First-principles data

Compound & Space group & Method & Formation enthalpy [eV atom⁻¹] & observed \\
\hline
Li₂IBr & I4̄2d, No. 122 & r2SCAN & -1.6 & - \\
Ti(SCN)2Cl2 & P-1 & r2SCAN+D4 & -0.6 & - \\
LiIr₂Zn & P6̄m2, No. 187 & r2SCAN & -0.2 & - \\
SrSnGeSe₃S & Ama2, No. 40 & r2SCAN+rVV10 & -1.0 & - \\
TaCO₄ & Cmmm, No. 65 & r2SCAN+D4 & -2.3 & - \\
ScNbB₄ & P6/mmm, No. 191 & r2SCAN & -0.9 & - \\
BiMgTe₂I & C2/m, No. 12 & r2SCAN & -0.7 & - \\
Cu₂UO₂Cl₄ & I4/m, No. 87 & r2SCAN+D4 & -1.7 & - \\
Hg₂Ta₂O₇ & Imma, No. 74 & r2SCAN & -2.1 & - \\
CsHgSiTe3 & C2/m & r2SCAN+rVV10 & -0.5 & - \\
Li₅Bi₆ & Immm, No. 71 & r2SCAN & -0.3 & - \\
K2AgVO5 & P21/m & r2SCAN+rVV10 & -1.8 & - \\
PbGe2Br6 & P-31m & r2SCAN+rVV10 & -0.7 & - \\
famatinite (Cu₃SbS₄) & - & r2SCAN & -0.3 & formation enthalpy = -200 kJ/mol (298 K, EMF) \\
Zn₂PO₄ & P1̄, No. 2 & r2SCAN & -1.9 & - \\
PaO(IO4) & P21 & r2SCAN & -2.0 & - \\
Li₇Pb₂ & P3̄m1, No. 164 & r2SCAN & -0.4 & - \\
KLiBr₂ & Cmc2₁, No. 36 & r2SCAN & -1.9 & - \\
InGa₃SeS₃ & P3m1, No. 156 & vdW-DF-cx & -0.6 & - \\
Ag₂Hg & Immm, No. 71 & r2SCAN & 0.0 & - \\
Th₃ScSi₆ & P6/mmm, No. 191 & r2SCAN & -0.6 & - \\
Li₅SrPt & P4/mmm, No. 123 & r2SCAN & -0.2 & - \\
Ba₈CdGe₃ & Pm, No. 6 & r2SCAN & -0.5 & - \\
ZrTiS₄ & P2/m, No. 10 & r2SCAN+D4 & -1.6 & - \\
TlCa₂SbTe₄ & Cmmm, No. 65 & LDA & -0.9 & - \\
BaAlO(BO3) & P3 & PBEsol & -2.8 & - \\
B2 PdAl & Pm3̄m, No. 221 & r2SCAN & -0.9 & PdAl (phase not stated): formation enthalpy = -39 kcal/mol (298 K) \\
γ-gallium monoselenide & - & r2SCAN & -0.7 & GaSe (phase not stated): formation enthalpy = -38.5 kcal/mol, or -0.835 eV/atom (298 K) \\
LiInO2 & I41/amd & PBE & -1.7 & - \\
K₃TaSe₄ & I4̄3m, No. 217 & r2SCAN+rVV10 & -1.3 & - \\
KSrP & P6̄2m, No. 189 & r2SCAN & -0.8 & - \\
CaAlGe & P-6m2 & r2SCAN & -0.5 & - \\